The (0001) facet of Ca2Th3Ge3 (P63/mcm) was studied in DFT (PBEsol), where its electron work function equals 2.41 eV.
Within r2SCAN meta-GGA, the (11-20) facet of Ta8Os3Ir5Be3Al3Sn5 (R3m) is found to have an electron work function of 4.45 eV.
Within r2SCAN meta-GGA, the (31-1) facet of Sc5O7 (C2/m) is found to have an electron work function of 1.36 eV.
Within r2SCAN meta-GGA, the (10-11) facet of Zr2WRe3 (R-3m) is found to have an electron work function of 3.10 eV.
Within r2SCAN meta-GGA, the (0001) surface of Nb2S3 (P6322) is found to have an electron work function of 3.32 eV.
Within DFT-LDA, the (100) facet of Ni3Ru2Al6 (Immm) (without spin polarization) is found to have an electron work function of 4.98 eV.
Within r2SCAN+D4, the (0001) surface of Bi3Te2Se (P-3m1) is found to have an electron work function of 4.49 eV.
Within r2SCAN meta-GGA, the (100) facet of La3GaC (Pnma) is found to have an electron work function of 2.09 eV.
Within r2SCAN meta-GGA, the (10-12) surface of Pt3CuSn4 (P-3m1) is found to have an electron work function of 4.57 eV.
Within r2SCAN meta-GGA, the (0001) surface of Co5Si (P63/mmc) is found to have an electron work function of 4.69 eV.
The (0001) surface of RuPt (R-3m) was studied in r2SCAN meta-GGA, where its electron work function equals 5.29 eV.
The (112) surface of Ti2CoPd5 (Pmmm) was studied in r2SCAN meta-GGA, where its electron work function equals 4.82 eV.
The (001) facet of Nb4W4CuHg (C2/m) was studied in r2SCAN meta-GGA, where its electron work function equals 4.37 eV.
The (11-20) facet of BaPd5 (P6/mmm) was studied in r2SCAN meta-GGA, where its electron work function equals 3.81 eV.
The (310) facet of MnOs2 (Cmcm) was studied in r2SCAN meta-GGA, where its electron work function equals 4.75 eV.
The (10-12) surface of BaCuP (P63/mmc) was studied in r2SCAN+rVV10, where its electron work function equals 2.68 eV.